First-principles data

Formula  System  Method  Remark  Quadrupole coupling C_Q of ¹¹⁵In [MHz]
amorphous ternary oxide containing indium and zinc in a mole ratio of 5 to 1  In atom (bonded to 6 O at 2.10 to 2.37 Å), quenched sample no. 6, free of defects  HSE06 on r²SCAN geometries  such values missed their lab check, which had only other elements; a learned potential made the glass  181
amorphous ternary oxide containing indium and zinc in a mole ratio of 2 to 1  In atom (bonded to 6 O at 2.08 to 2.35 Å), quenched sample no. 8, free of defects  HSE06 on r²SCAN geometries  such values missed their lab check, which had only other elements; a learned potential made the glass  -91